[r²SCAN] YRhInGa₄ (space group P4/mmm, #123): mass density = 7.362 g/cm^3, mean nearest-neighbour distance = 2.697 angstrom, a-axis lattice constant = 4.396 angstrom, unit cell dimension c = 6.833 angstrom, ⟨d⟩ from the Rh site to its 8 NNs = 2.558 angstrom
[r²SCAN-L] AlAsO₄ (space group F4̄3m, #216): calculated minimum vertical band gap = 4.294 eV